Computed values

RbCl<sub>4</sub> (space group I4<sub>1</sub>/amd) | r2SCAN+rVV10 | magnetization M 0.00 μB/atom
InTl<sub>5</sub>ScTh (space group Immm) | r2SCAN+rVV10 | magnetization M 0.00 μB/atom
cubic WCdSr<sub>2</sub>O<sub>6</sub> | DFT (r2SCAN) | magnetization M 0.00 μB/atom
CsIO<sub>3</sub> (space group Pm-3m) | r2SCAN+rVV10 | magnetization M 0.00 μB/atom
Zn(NH<sub>3</sub>)CN<sub>2</sub> (space group P2<sub>1</sub>/c) | r2SCAN+rVV10 | magnetization M 0.00 μB/atom
InN<sub>2</sub>H<sub>6</sub>F<sub>3</sub> (space group C2/m) | HSE06+D3 | magnetization M 0.00 μB/atom
Hg2As3Br (space group C2/c) | hybrid DFT (HSE06) | magnetization M 0.00 μB/atom
Al<sub>5</sub>CuMg<sub>3</sub> (space group P-3m1) | DFT (r2SCAN) | magnetization M 0.00 μB/atom